Calculated properties

anatase titania [I4<sub>1</sub>/amd, no. 141], Sc<sub>Ti</sub> defect, minimum-energy configuration at every charge state
functional: HSE06 hybrid DFT
remark: an unsure charge correction; not checked against measurements
formation energy relative to the unstrained crystal at +1.5% hydrostatic volume strain, charge -1, Fermi energy at the valence band edge: -124 meV
formation enthalpy change of the defect in charge state -1 with +2% equibiaxial strain in the (001) plane, Fermi energy at the valence-band edge: -211 meV
ΔE^f (q = -1, E<sub>F</sub> = E<sub>v</sub>, σ ∥ [100], ε = +1%): -41 meV